Simulation summary

Q: What does r2SCAN give for nitrogen substituting for oxygen in amorphous InGaZnO4 with a low density of 5.53 g/cm³ (where the host O had bonds of 1.83, 1.98, 2.16 and 2.49 Å to Ga, Zn, In and Zn, respectively) (remark: a learned potential made the glass; not checked against measurements, and a related check on crystals missed; one site in one model)?
A: The reaction energy of filling the O vacancy (negative if favourable) (from ½N2, charge 0 when empty and -1 when filled, Fermi level at the conduction band minimum) is 0.02 eV and the reaction energy of filling the O vacancy (negative if favourable) (from ½N2, charge +2 when empty and -1 when filled, Fermi level at the conduction band minimum) is -0.58 eV.

Task: estimate the HISS result for Cl_O in amorphous In-Ga-Zn-O (In:Ga:Zn = 1:3:2) (O site with Ga–O = 1.82 Å and Zn–O = 1.99, 2.00, 2.02 Å before defect formation) (remark: a learned potential made the glass; not checked against measurements; one site in one model).
Answer: reaction energy of filling the O vacancy (negative if favourable) (from ½Cl2, charge 0 when empty and +1 when filled, Fermi level at the conduction band minimum) -0.94 eV and reaction energy of filling the O vacancy (negative if favourable) (from ½Cl2, charge +2 when empty and +1 when filled, Fermi level at the conduction band minimum) -2.05 eV

Task: estimate the HSE06 (relaxed in HSE06) result for N_O in amorphous Ga-Zn oxide (Ga:Zn = 1:5) (averaged over sites) (remark: a learned potential made the glass; not checked against measurements, and a related check on crystals missed).
Answer: reaction energy of filling the O vacancy (negative if favourable) (from ½N2, charge 0 when empty and -1 when filled, Fermi level at the conduction band minimum) 0.23 eV and reaction energy of filling the O vacancy (negative if favourable) (from ½N2, charge +2 when empty and -1 when filled, Fermi level at the conduction band minimum) -0.71 eV

Q: What does HSE06 give for F on O's site in amorphous In-Ga-Zn oxide (In:Ga:Zn = 3:1:1) (at an O site originally bonded to Ga at 1.85 Å, Ga at 1.95 Å, In at 2.16 Å) (remark: a learned potential made the glass; not checked against measurements; one site in one model)?
A: The reaction energy of filling the O vacancy (negative if favourable) (from ½F2, charge 0 when empty and +1 when filled, Fermi level at the conduction band minimum) is -5.61 eV and the reaction energy of filling the O vacancy (negative if favourable) (from ½F2, charge +2 when empty and +1 when filled, Fermi level at the conduction band minimum) is -3.21 eV.

Q: What does HSE06 (relaxed in HSE06) give for F_O in amorphous In-Ga-Zn-O (In:Ga:Zn = 5:1:6) (O site, first shell in the undefected cell: 2 Zn at 2.02, 2.03 Å + 2 In at 2.17, 2.19 Å) (remark: a learned potential made the glass; not checked against measurements; one site in one model)?
A: The reaction energy of filling the O vacancy (negative if favourable) (from ½F2, charge 0 when empty and +1 when filled, Fermi level at the conduction band minimum) is -4.52 eV and the reaction energy of filling the O vacancy (negative if favourable) (from ½F2, charge +2 when empty and +1 when filled, Fermi level at the conduction band minimum) is -4.14 eV.

Task: estimate the r2SCAN result for F_O in amorphous In-Ga oxide (In:Ga = 1:5) (O site, originally CN = 3 with r(O–Ga) = 1.85, 1.85, 1.89 Å) (remark: a learned potential made the glass; not checked against measurements; one site in one model).
Answer: reaction energy of filling the O vacancy (negative if favourable) (from ½F2, charge 0 when empty and +1 when filled, Fermi level at the conduction band minimum) -4.45 eV and reaction energy of filling the O vacancy (negative if favourable) (from ½F2, charge +2 when empty and +1 when filled, Fermi level at the conduction band minimum) -4.73 eV

Q: What does DD-PBE0 give for F_O in amorphous In-Ga-Zn-O (In:Ga:Zn = 2:3:1) (at an O position whose bonds measured 1.84 and 1.87 Å to Ga and 2.07 Å to In before the defect was introduced) (remark: a learned potential made the glass; not checked against measurements; one site in one model)?
A: The reaction energy of filling the O vacancy (negative if favourable) (from ½F2, charge 0 when empty and +1 when filled, Fermi level at the conduction band minimum) is -3.21 eV and the reaction energy of filling the O vacancy (negative if favourable) (from ½F2, charge +2 when empty and +1 when filled, Fermi level at the conduction band minimum) is -5.69 eV.